clean Rh(111), surface Rh atom (bonded to 9 Rh, and to 2 C of the adsorbate; 0.2 Å above the adsorbate-free surface's top heavy atom) beside intact adsorbed dicobalt hexacarbonyl tert-butylacetylene, surface coverage 1.01 nm⁻² by r2SCAN ΔSCF on r2SCAN+rVV10 geometries (remark: its lab check passed, but had no case like this; partly dissociated, with a bond stretched by over 18%; at best metastable, as a reacted form is lower) -> Rh 3d5/2 core-level shift excluding final-state screening, relative to the same line of the substrate -0.29 eV, final-state contribution to the Rh 3d5/2 core-level shift relative to the substrate peak 0.20 eV
(0001)-oriented α-Al2O3 with a bare surface, band of the rock of CH3 bonded to N (the 4th highest in wavenumber of 4 such; 5 modes per cell) at the reacting site after the step SiMe2(NMe2)2 → SiMe2(NMe2)* + NMe2*, 1.4 nm² per periodic cell by r2SCAN+rVV10 (remark: not checked against measurements; other bonds also changed, which the equation doesn't show; the product may have lower forms) -> I_IR per cell (E ⊥ surface) 2.6 km/mol
Ti2AlC (P6_3/mmc, hexagonal), vacancy-assisted Bi migration, substitutional on the Al site, paired with V_Al by PBEsol on r2SCAN geometries (remark: the same calculation in r2SCAN missed its lab check; diffusion in real samples may be far faster) -> Q with thermal equilibrium vacancies (relative to bulk Al) 3.65 eV
TiSi (Pnma, orthorhombic), In solute, chemical potentials bounded by the elemental phases or spontaneous vacancy formation, competing compounds not considered by RPBE on r2SCAN geometries (remark: the same calculation in r2SCAN missed its lab check) -> activation energy for Si-vacancy-mediated diffusion at equilibrium under Ti-rich conditions, referenced to the most stable site 3.85 eV, Si-rich equilibrium activation enthalpy of diffusion via V_Si, with its most stable site as the zero of energy 5.33 eV
V2AlC (P6_3/mmc, hexagonal), Be_Al defect by PBEsol on r2SCAN geometries (remark: not checked against measurements) -> dissolution energy of Be with elemental bulk Be and Al as reference states 1.00 eV
breaking of the Al-P bond in a cluster model of AlP, Al(OH)2(H2O)-PH2, on reaction with HF in the aqueous phase, 3 extra explicit H2O, [etchant] = 1 M, direct, adduct-free alternative to the lowest pathway found by r2SCAN-D4/SMD//B3LYP-D4 (remark: this method missed its lab check; the metal has fewer neighbors than in many solids, so may react far more easily than its film; the metal may hold too few waters; ωB97M-V's barriers on metals are below measured ones) -> Gibbs energy of activation at 25 °C taken as the largest increase from the reactants or any preceding minimum 43.2 kJ mol⁻¹
non-crystalline In–Ga–Zn oxide with [In]:[Ga]:[Zn] = 2:3:1, O atom (neighbours Ga at 1.87 Å (which has 4 O), Zn at 1.89 Å (4 O), In at 2.15 Å (6 O), In at 2.20 Å (6 O); 3.97 Å from the defect) at an O vacancy (charge 0; the missing O was bonded to 1 In and 2 Ga; nearest metals In at 1.3 Å, Ga at 1.8 Å, Ga at 2.4 Å, In at 3.3 Å and Zn at 3.5 Å) by r2SCAN ΔSCF (remark: not checked against measurements; a learned potential made the glass) -> core-electron binding energy shift ΔCEBE of O 1s from the O mean in the defect-free film 0.31 eV
t-phase ZrO2 (P42/nmc) with 18.8% Ho (cation-site basis) and 4.69% compensating O vacancies (O-site basis), zero stress, one Zr26Ho6O61 special quasirandom structure (SQS) by r2SCAN+rVV10 (remark: nearer to cubic than to tetragonal) -> effective coordination of Ho atoms 7.8, mean bond length of holmium atoms 2.323 Å, effective coordination of Zr atoms 6.8, mean bond length of zirconium atoms 2.157 Å, effective coordination of O atoms 3.6, mean bond length of oxygen atoms 2.181 Å
amorphous phase of GeO2, reaction Ge-O + HCl → Ge-Cl + H-O of one molecule with one Ge-O bond, at the saddle point for breaking a typical 1.74 Å bond between the Ge under attack (4 O neighbors) and the leaving O (2 Ge neighbors, bond angle 127°) by r2SCAN+rVV10 (remark: a learned potential made the glass; other bonds change too; the attacked bond doesn't fully break; a higher saddle may lie on the way) -> attacked-Ge Bader charge 2.42 e, leaving O Bader charge -1.26 e, partial charge (Bader) on the molecule's Cl -0.62 e, net atomic charge of the transferred H from Bader analysis 0.69 e
Mo (Im-3m, cubic), cleavage along a (100) plane doped with Pt at Mo sites, 1 Pt per 4 primitive in-plane unit cells (planar density 2.52 × 10¹⁴ cm⁻²), electrically neutral cell, fracture plane between layers initially 1.58 Å apart by RPBE on rescaled r2SCAN geometries (remark: the same calculation in r2SCAN missed its lab check; may be of another magnetic state) -> relaxed ΔW_sep per Pt atom (bulk-to-surface E_seg, negative if embrittling) -2.18 eV, relative change in relaxed work of separation with respect to the pure crystal -14.5 %
the reaction Co(Me-amd)2* + H* → Co(Me-amd)* + HMe-amd* on Co(0001), HMe-amd: N,N'-dimethylacetamidine, Me-amd: N,N'-dimethylacetamidinate by harmonic transition-state theory on rev-vdW-DF2 (remark: this method missed its lab check on barriers) -> log10(k_f/s⁻¹) at 200 °C, per site at unit coverages -5.2, log10(k_f/s⁻¹) at 300 °C, per site at unit coverages -1.6, log10(k_f/s⁻¹) at 400 °C, per site at unit coverages 0.9, log10 of the backward rate constant in site⁻¹ s⁻¹ at 300 °C and unit coverages 3.1
F at the fcc Cu Σ27(115)[1-10] symmetric tilt grain boundary, 1 solute atom per 1.00 nm² by DFT (r2SCAN) (remark: only its sign was checked against measurements) -> change in ideal work of separation per segregant atom, Rice-Wang thermodynamic model, segregant remaining at its as-fractured site (negative if embrittling) -1.71 eV, ΔW_sep per unit area, no solute redistribution after cleavage -0.27 J m-2